Computed values

- In2Na2TeSe3 [C2]: MACE-MPA-0 (machine-learned potential) formation energy -0.77 eV per atom
- In3AlP2N2 [Cmm2]: LDA formation energy -0.27 eV per atom
- AuYOSe [Cmme]: r2SCAN formation energy -2.12 eV per atom
- SnZn2Ti2 [Cmmm]: PET-OMat-S (machine-learned potential) formation energy -0.21 eV per atom
- Al2S2Se [I41md]: PET-OMAD-S (machine-learned potential) formation energy -0.98 eV per atom
- NiMo3 [Pm-3n]: HSE06 formation energy 0.16 eV per atom
- VWC2 [P31m]: r2SCAN formation energy 0.00 eV per atom
- Sn3TeSe5 [P3m1]: r2SCAN (remark: doubtful: it includes the strain energy of another functional's geometry) formation energy -0.36 eV per atom
- TiBaP2O8 [P-3m1]: LDA formation energy -3.01 eV per atom
- AlGaPBi [Cc]: MACE-MPA-0 (machine-learned potential) formation energy -0.19 eV per atom
- V6C3N2 [C2/m]: r2SCAN formation energy -0.90 eV per atom
- Tl2Rb3KI6 [C2]: SOGGA formation energy -1.29 eV per atom